Calculated properties

When an unsupported w-AlN(0001) film (P6_3mc, 7 cation layers) (2×2 cell, with 3 × (OH⁻ added on the positive face and H⁺ added on the negative face), doped with 1 In for Al per 33 Å² cell, dopants in the outermost cation layer at the polarization's positive face) is calculated with r2SCAN+rVV10 (remark: not checked against measurements), the dopant-induced mean bond-vector change of cation layer 1 (layers counted from the polarization's positive face) is 0.16 Å, the dopant-induced mean bond-vector change of cation layer 2 (layers counted from the polarization's positive face) is 0.02 Å, the dopant-induced mean bond-vector change of cation layer 3 (layers counted from the polarization's positive face) is 0.00 Å, the dopant-induced mean bond-vector change of cation layer 4 (layers counted from the polarization's positive face) is 0.00 Å, the dopant-induced mean bond-vector change of cation layer 5 (layers counted from the polarization's positive face) is 0.00 Å and the dopant-induced mean bond-vector change of cation layer 6 (layers counted from the polarization's positive face) is 0.00 Å.

When the reactant complex (RC) of the oxidative addition Rh(CH₂CHCH₂)(CO)(g) + SiH₂Cl₂(g) → Rh(CH₂CHCH₂)(SiH₂Cl)Cl(CO)(g) (singlet) is calculated with PBE0-D3(BJ)//ωB97X-D3(BJ) (remark: not checked against measurements), the relative enthalpy at 298 K (vs. separated reactants) is -145.9 kJ/mol.

We ran LDA on an α-In2Se3-type monolayer of In2S2Se (S-In-S-In-Se from the bottom) (the polar form is the one with its fourfold metal below, in a form that is polar, but stacked as AbBaC, on its own relaxed lattice) (remark: not checked against measurements) and found that its ΔE relative to the polar phase is 8.16 meV per 5-atom cell.

When a surface Si atom (bonded to O and 2 C, and to O of the adsorbate; 1.7 Å below the adsorbate-free surface's top heavy atom) beside reacted acetylacetone (enol) (turned into C6H11O2 (with CH3 from the slab, on Si)) on amorphous SiO2 with 2.1 OSiMe3 and 2.1 OH per nm² (coverage 0.69 per nm²) is calculated with r2SCAN+rVV10 (remark: one small patch, and a learned potential made the glass; the surface is metastable, as it has a lower form; other products may be lower), the d(Si–O) is 1.64 Å, the d_min(Si–C) is 1.84 Å, the largest bonded Si–C distance is 1.86 Å and the r(Si_surf–O_ads) is 1.65 Å.

When the surface reaction CH₃CHCHC* → CH₃CCHC* + H* over θ-CuAl₂(101) (Al/Cu termination) is calculated with harmonic transition-state theory on rev-vdW-DF2 (remark: this method missed its lab check on barriers; the surface itself rearranges), the log10 k_fwd (s⁻¹) at 200 °C is 3.8, the log10 k_fwd (s⁻¹) at 300 °C is 5.5, the log10 k_fwd (s⁻¹) at 400 °C is 6.7 and the common logarithm of the rate constant of the back reaction in s⁻¹ per site, at 300 °C and unit coverages is 4.7.

When initially bare β-Si3N4(10-10), after adsorbing 3.0 H per nm² (1.32 nm² cell) is calculated with r2SCAN+rVV10 (remark: a rebuilt layer, which a real surface needn't reach), the N_broken (back bonds, per cell) is 3.

We ran transition-state theory on HSE06-D3(BJ)//r2SCAN+rVV10 on the etch step CH2F2(g) → CH2F (on 1 Ge) + F (on 1 Si) (CH2F2 breaking its C-F bond) on clean Si₀.₅Ge₀.₅(100)-p(2×2) with buckled dimers (1.22 nm² cell) (remark: not checked against measurements; one random arrangement of the alloy) and found that its log₁₀[r(1 Torr, 25 °C)/s⁻¹] for reaction from the gas phase (r per free site) is -2.4, its log₁₀[r(1 Torr, 250 °C)/s⁻¹] for reaction from the gas phase (r per free site) is -0.7, its log₁₀[r(1 Torr, 600 °C)/s⁻¹] for reaction from the gas phase (r per free site) is 0.4, its log₁₀[k(25 °C)/s⁻¹] for reaction from the adsorbed complex is 4.1, its log₁₀[k(250 °C)/s⁻¹] for reaction from the adsorbed complex is 7.2 and its log₁₀[k(600 °C)/s⁻¹] for reaction from the adsorbed complex is 8.9.

We ran ωB97M-V/C-PCM//B3LYP-D4 on hydrolytic cleavage of the tungsten–oxygen bond of the WO₃ model compound WO₂(OH)-OWO₂OH by H₃O⁺ in aqueous acid (no further explicit waters, etchant at 1 mol/L, hydrolysis) (remark: this method missed its lab check; includes the metal's uptake of water; the metal may hold too few waters; with so few waters the separated reactants lie too high, so the etchant seems too reactive; forms with a further bridge, which can be much lower, were left out) and found that its ΔG(separated reactants → reactant complex) at 25 °C is -7.8 kJ/mol and its G_rel of the product complex (25 °C, reference: infinitely separated reactants) is 67.0 kJ/mol.

When gaseous Si(SiH3)F3 (name: trifluoro(silyl)silane) is calculated with G0W0@ωB97X-D3(BJ)//ωB97X-D3(BJ), the binding energy of occupied level 1 counted down from the HOMO, degenerate levels counted once is 12.0 eV, the binding energy of occupied level 2 counted down from the HOMO, degenerate levels counted once is 13.5 eV, the binding energy of occupied level 3 counted down from the HOMO, degenerate levels counted once is 15.6 eV, the binding energy of occupied level 4 counted down from the HOMO, degenerate levels counted once is 16.0 eV, the binding energy of occupied level 5 counted down from the HOMO, degenerate levels counted once is 16.7 eV and the binding energy of occupied level 6 counted down from the HOMO, degenerate levels counted once is 17.2 eV.

When the Au_Si–Se_Si pair in diamond cubic Si (charge +1, spin 1, about C3v symmetry, nucleus: Si with 3 Si at 2.33 to 2.34 Å and 1 Au at 2.40 Å, 2.4 Å from the atom with the most spin, mean of 3 alike) is calculated with r2SCAN on HSE06 geometries (remark: the ground state is unsure; the isotropic part lacks core polarization), the isotropic hyperfine constant a(²⁹Si) is -46.8 MHz and the ²⁹Si dipolar hyperfine coupling T (A∥ = a_iso + 2T) is -14.6 MHz.

We ran DD-RSH-CAM on the point defect Er_Mg in Mg₃CdTe₄ (P-43m) (an ordered alloy) (remark: the carriers may be the host's own; this method missed its lab check) and found that its highest thermodynamically stable charge state is 1 e.

We ran PBE0-D3(BJ)//ωB97X-D3(BJ) on the gas-phase protolysis SiH(N(CH3)2)3 + CH3OH → SiH(N(CH3)2)2(OCH3) + HN(CH3)2 and found that its 298 K reaction enthalpy is -43.3 kJ/mol.

We ran r2SCAN on r2SCAN+rVV10 geometries on the reaction Hf-N + H2 → Hf-H + H-N of one molecule with one Hf-N bond in amorphous Hf2Si2O5N2 (at one 2.05 Å bond picked for a low transition state, with the attacked Hf bonded to 4 O and 1 N, and the leaving N to 1 Si and 2 Hf at angles of 99° and 122° to the bond) (remark: the same calculation in r2SCAN+rVV10 missed its lab check on reaction energies; a learned potential made the glass; other bonds change too; the search is unsure in glasses with a metal; the attacked bond doesn't fully break) and found that its overall reaction energy from the free gas molecule and guest-free glass to the product (negative if downhill) is 0.14 eV.

When a Zn atom (bonded to 4 O; 3.48 Å from the defect) at an O vacancy (charge +2; the missing O was bonded to 1 In and 3 Zn; nearest metals Zn at 2.2 Å, In at 2.3 Å, Zn at 2.3 Å, Zn at 2.5 Å and Zn at 3.3 Å) in amorphous indium-zinc oxide (1:5 In:Zn) is calculated with r2SCAN (remark: not checked against measurements; a learned potential made the glass; without the cell's charged background, about 0.2 eV higher per unit of positive charge; with the core hole its sign may differ), the initial-state Zn 1s core-level binding energy shift relative to the Zn average in the defect-free film is -0.03 eV and the defect-induced initial-state shift in the Zn 1s binding energy of the same atom is 0.16 eV.

We ran LAK on r2SCAN geometries on an O atom (bonded to 4 In; 2.60 Å from the defect) at an O vacancy holding two H (charge +2; as one H on metal and a hydroxyl; the missing O was bonded to 4 In; nearest metals In at 2.1 Å, In at 2.1 Å, In at 2.4 Å, In at 2.6 Å and In at 3.5 Å) in glassy In₂O₃ (remark: such values missed their lab check; a learned potential made the glass) and found that its ¹⁷O QCC (C_Q) is 2.05 MHz.

We ran RPBE//rev-vdW-DF2 on the reaction CH3OH* → CH2OH* + H* on Ru(10-15) precovered with 1.8 acac per nm² (1.69 nm² cell, acac: acetylacetonate) (remark: any barrier to entering the layer is left out) and found that its apparent activation barrier, referenced to the gas-phase reactant is 0.54 eV.

We ran PBEsol on diffusion of the interstitial N along the coincidence interface of IrAl(110) with O-terminated α-quartz SiO2(0001) (matched at 10:6 surface cells, rotated by 0°, SiO2 strained by 1.4% and -0.6%) (remark: the same calculation in r2SCAN missed its lab check; an idealized interface) and found that its E_segr vs the same defect in bulk IrAl (<0 = bound) is -3.22 eV.

We ran PBEsol ΔSCF on r2SCAN geometries on the O_P–O_P pair in ZB InP (charge 0, atom: In with 2 O at 2.69 to 2.70 Å and 2 P at 2.74 Å, 2.7 Å from the defect) (remark: such values missed their lab check, which had only other elements; one k-point can split like atoms by about 0.3 eV) and found that its In 3d binding energy shift with respect to the pristine bulk is -0.31 eV.

We ran r2SCAN on r2SCAN+rVV10 geometries on one CO2 molecule in TiSi₂O₆ with an amorphous structure (at one cell's bottleneck, in a ring of 7 Si and 7 O atoms, centred 1.74 Å from the nearest atom of the undisturbed glass, closest contact C to O 2.56 Å) (remark: not checked against measurements; a learned potential made the glass; for the intact gas, which may also react with the glass) and found that its bottleneck energy of the easiest permeation path through the glass, relative to the permeant in vacuum is 1.19 eV and its overall diffusion barrier along the optimal minimum-energy path (MEP) through the glass, referenced to the lowest-energy site is 1.50 eV.

When gallium vacancy in the vicinity of the interface between a pseudomorphic Al₀.₂₅Ga₀.₇₅N layer and GaN(0001) (1.0 Å into the GaN from interface 1, the Ga face, (0001), of GaN against Al0.25Ga0.75N, at a site bonded to 4 N) is calculated with TASK (remark: one site in one model; shallow levels aren't counted; the defect moves or rebonds away from this site; a broken-symmetry spin state), the stable charge state q at EF = EV (GaN) is 3 e and the stable defect charge state at EF = EC of GaN is -3 e.

We ran PBEsol ΔSCF on r2SCAN geometries on the S_C–S_C pair in C (Fd-3m) (charge 0, atom: C with 3 C at 1.48 to 1.54 Å and 1 S at 1.72 Å, 1.7 Å from the defect) (remark: such values missed their lab check; one k-point can split like atoms by about 0.3 eV) and found that its C 1s binding energy shift with respect to the pristine bulk is -0.94 eV.

When the phosphorus recoil atom in GaP (F-43m) (bonded to 4 Ga, 144-atom cell at 0 K, kicked about 3° off [-1-1-1], 3° from pointing at a bonded neighbour, on a line that passes 0.1 Å from the Ga atom 2.4 Å ahead, one trajectory after a recoil of 14.3 eV) is calculated with r2SCAN molecular dynamics (remark: the pseudopotentials are a few % off in the closest collision), the ΔE_pot at 3.6 fs (relative to the pristine crystal) is 1.02 eV, the ΔE_pot at 6.12 fs (relative to the pristine crystal) is 3.55 eV, the ΔE_pot at 9.06 fs (relative to the pristine crystal) is 8.37 eV, the ΔE_pot at 12.87 fs (relative to the pristine crystal) is 10.61 eV, the ΔE_pot at 16.93 fs (relative to the pristine crystal) is 5.09 eV and the ΔE_pot at 26.25 fs (relative to the pristine crystal) is 1.44 eV.

When the reaction La(NH2)2* + F* + NH3(g) → La(NH2)3* + HF(g) at a top La atom (originally bonded to 9 F) on (0001) LaF₃ surface (1.33 nm² cell) is calculated with HSE06-D3(BJ)//r2SCAN+rVV10 (remark: not checked against measurements; a state may be metastable), the energy of reaction for ligand uptake is 1.70 eV.

We ran r2SCAN+rVV10 on the band of the rock of CH3 bonded to C (mixed with the rock of CH3 bonded to N; C-C stretch of CH3 bonded to C; the highest in wavenumber of 3 such; 5 modes per cell) at the reacting site after the step Hf(NEtMe)4 → Hf(NEtMe)3* + NEtMe* on clean p(2×2)-reconstructed Ge(100) surface with asymmetric dimers (1.3 nm² cell) (remark: not checked against measurements; the product may have lower forms) and found that its IR intensity per cell with the field normal to the surface is 9.4 km/mol.

We ran ωB97M-V/SMD//B3LYP-D4 with 12 explicit outer waters and a learned potential's vibrations on the aqueous conversion of [Sr(C3H2O4)(OH)(H2O)5]⁻ (square antiprismatic, singlet, ligand bound by 2 carboxyl O) to [Sr(C3H2O4)(OH)(H2O)4]⁻ (capped trigonal prismatic, singlet, ligand bound by 2 carboxyl O) (balanced by liquid water; ligand, in any protonation state: malonate) (remark: not checked against measurements; unsure by about 10 kJ/mol) and found that its change in standard Gibbs free energy at 25 °C is 23.0 kJ/mol.

We ran HSE06-D3(BJ) on r2SCAN+rVV10 geometries on one Br atom on free-standing monolayer h-BN with a six-atom hole (one ring) whose 6 rim atoms each carry one H (at the transition state for passing through) and found that its net magnetic moment is 1 Bohr magnetons and its theoretical Γ-point energy gap Eg in a supercell with 72 sheet atoms is 1.51 eV.

We ran r2SCAN on HSE06 geometries on the Mg_Ga–Mn_Ga pair in wurtzite GaN (charge +1, spin 1, about Cs symmetry, nucleus: Mn with 4 N at 1.76 to 1.82 Å, part of the defect and with the most spin) (remark: not checked against measurements) and found that its e²Qq/h (⁵⁵Mn) is 8.28 MHz.

We ran r2SCAN on the In_Zn–V_Zn pair in zinc-blende ZnSe (F-43m) (charge -1, atom: Se with 3 Zn at 2.38 to 2.39 Å, 2.3 Å from the defect) and found that its QTAIM atomic charge of Se in the ground state is -0.74 e and its change in Se Bader charge relative to the perfect crystal is 0.06 e.

We ran r2SCAN on an O atom (bonded to 2 Ga and 1 Zn; 3.24 Å from the defect) at an O vacancy (charge 0; the missing O was bonded to 2 Ga and 1 Zn; nearest metals Ga at 1.5 Å, Ga at 1.7 Å, Zn at 2.0 Å, Zn at 3.5 Å and Ga at 3.6 Å) in amorphous In-Ga-Zn oxide (In:Ga:Zn = 1:1:2) (remark: not checked against measurements; a learned potential made the glass; with the core hole its sign may differ) and found that its initial-state O 1s core-level binding energy shift relative to the O average in the defect-free film is 0.66 eV and its defect-induced initial-state shift in the O 1s binding energy of the same atom is 0.10 eV.

We ran r2SCAN-D4/SMD//B3LYP-D4 on NH₃-facilitated water attack on cluster-modeled SiO₂ (Si(OSiH₃)(OH)F-OSiH₃) with Si-O bond rupture in an aqueous medium (3 further explicit waters, etchant at 1 mol/L, associative path) (remark: this method missed its lab check) and found that its ΔG‡ at 25 °C (maximum rise in G from the reactants or any prior minimum) is 45.0 kJ/mol and its log₁₀(k_TST/s⁻¹) per bond (25 °C, [etchant] = 1 M) is 4.9.

We ran PBEsol on r2SCAN geometries on indium in place of an zirconium atom in amorphous Zr₄₁Si₁₁N₄₈ (mean over sites) (remark: not checked against measurements; a learned potential made the glass; other atoms move most in some hops; sites were chosen for an easy hop of the host's atom) and found that its migration energy for exchange with a neighbouring Zr vacancy is 0.69 eV.

When the reaction Si-N + HBr → Si-Br + H-N of one molecule with one Si-N bond in amorphous SiOCN with 11 at.% H (Si₄₀O₄₀N₁₈C₁₀H₁₄ model) (at one 1.73 Å bond picked as typical, with the attacked Si bonded to 3 O and 1 N, and the leaving N to 3 Si at angles of 115° and 122° to the bond) is calculated with rev-vdW-DF2 on r2SCAN+rVV10 geometries (remark: barely checked against measurements; the glass is a bond-switching model; probably about 0.2 eV too low, to judge by coupled cluster on molecules; the highest of 2 saddles), the energy of the activated complex relative to the free gas and the bare glass is 1.85 eV and the ΔE‡ relative to the molecule's lowest minimum beside the bond is 2.29 eV.